Simulation summary

tetragonal Ag₂CuRu in I4̄m2 was studied in PET-OMat-S (machine-learned potential), where its heat of formation equals 0.51 eV atom⁻¹.

Within vdW-DF3-opt2, tetragonal HfInSe in P4/nmm is found to have a heat of formation of -0.64 eV atom⁻¹.